crystal, symmetry, observed, method, remark, result
Ru₃Ni₅Ge₂Si₂, P3m1, -, PET-OMat-S (machine-learned potential), -, elastic stiffness constant C44 53.43 GPa; ν_VRH 0.379; longitudinal wave speed c_L in a polycrystal 5.526 km/s; transverse wave speed c_T in a polycrystalline solid 2.439 km/s; elastic Debye temperature θ_D 355.5 K
sulfur diiodide, P4₂/mnm, -, LDA, -, elastic stiffness constant C44 -0.12 GPa
Ti2VCN2, P-3m1, -, SevenNet-0 (machine-learned potential), -, elastic stiffness constant C44 106.5 GPa; ν_VRH 0.342; longitudinal wave speed c_L in a polycrystal 8.834 km/s; transverse wave speed c_T in a polycrystalline solid 4.334 km/s; elastic Debye temperature θ_D 681.0 K
molybdenum, Im3̄m, "C44 109.2 GPa (bcc, 298 K), Poisson's ratio 0.32 (isotropic), longitudinal speed of sound 6250 m/s (298 K), transverse speed of sound 3.4 km/s (293 K), Debye temperature 380 K (bcc, mean value)", r2SCAN, -, elastic stiffness constant C44 107.0 GPa; ν_VRH 0.299; longitudinal wave speed c_L in a polycrystal 6.621 km/s; transverse wave speed c_T in a polycrystalline solid 3.546 km/s; elastic Debye temperature θ_D 471.1 K
BaMnPb₂, I4/mmm, -, PET-OMat-S (machine-learned potential), not the ground state, elastic stiffness constant C44 7.80 GPa; ν_VRH 0.319; longitudinal wave speed c_L in a polycrystal 2.279 km/s; transverse wave speed c_T in a polycrystalline solid 1.175 km/s; elastic Debye temperature θ_D 121.2 K
Hg₂SeTe, P4̄m2, -, PET-OMAD-S (machine-learned potential), -, elastic stiffness constant C44 16.87 GPa; ν_VRH 0.373; longitudinal wave speed c_L in a polycrystal 2.785 km/s; transverse wave speed c_T in a polycrystalline solid 1.252 km/s; elastic Debye temperature θ_D 132.8 K
hcp metallic silver, P6₃/mmc, -, PET-OMAD-S (machine-learned potential), -, elastic stiffness constant C44 35.34 GPa
TaW2MoN4, P3m1, -, PET-OMAD-S (machine-learned potential), -, elastic stiffness constant C44 47.31 GPa
KNaTa₂O₆, P4/mmm, -, SevenNet-l3i5 (machine-learned potential), -, elastic stiffness constant C44 73.41 GPa
LiGaSn₂O₆, R3, -, SevenNet-0 (machine-learned potential), -, elastic stiffness constant C44 42.79 GPa; ν_VRH 0.320; longitudinal wave speed c_L in a polycrystal 5.849 km/s; transverse wave speed c_T in a polycrystalline solid 3.007 km/s; elastic Debye temperature θ_D 445.7 K
CdMgS₂, P3m1, -, PET-OMat-S (machine-learned potential), -, elastic stiffness constant C44 16.98 GPa
SnGeTe₂, P4/mmm, -, PET-OMAD-S (machine-learned potential), -, elastic stiffness constant C44 12.22 GPa; ν_VRH 0.274; longitudinal wave speed c_L in a polycrystal 3.541 km/s; transverse wave speed c_T in a polycrystalline solid 1.976 km/s; elastic Debye temperature θ_D 214.8 K
Mg₃Cd₃SeTe₅, P3m1, -, PET-MAD-S 1.6 (machine-learned potential), -, elastic stiffness constant C44 9.88 GPa; ν_VRH 0.359; longitudinal wave speed c_L in a polycrystal 3.357 km/s; transverse wave speed c_T in a polycrystalline solid 1.573 km/s; elastic Debye temperature θ_D 163.8 K
K2NiF4-type Ba₂ZrO₄, -, -, CHGNet 0.3.0 (machine-learned potential), -, elastic stiffness constant C44 34.70 GPa; ν_VRH 0.307; longitudinal wave speed c_L in a polycrystal 5.234 km/s; transverse wave speed c_T in a polycrystalline solid 2.760 km/s; elastic Debye temperature θ_D 353.4 K
face-centered cubic iridium, -, "C44 268.82 GPa (single crystal, 298 K), Poisson's ratio 0.26 (fcc, 293 K), longitudinal speed of sound 5.38 km/s (298 K), transverse speed of sound 3050 m/s (fcc), Debye temperature 425 K (A1)", SCAN, -, elastic stiffness constant C44 300.6 GPa; ν_VRH 0.227; longitudinal wave speed c_L in a polycrystal 5.716 km/s; transverse wave speed c_T in a polycrystalline solid 3.396 km/s; elastic Debye temperature θ_D 469.1 K
hcp Rh, P63/mmc, "Rh (Fm-3m): longitudinal speed of sound 6190 m/s, transverse speed of sound 3.47 km/s; Rh (fcc, Fm-3m): Poisson's ratio 0.26 (293 K); Rh (phase not stated): Debye temperature 478 K (1.2 to 2 K, calorimetric)", PET-OMAD-S (machine-learned potential), -, elastic stiffness constant C44 104.2 GPa; ν_VRH 0.306; longitudinal wave speed c_L in a polycrystal 6.140 km/s; transverse wave speed c_T in a polycrystalline solid 3.244 km/s; elastic Debye temperature θ_D 453.7 K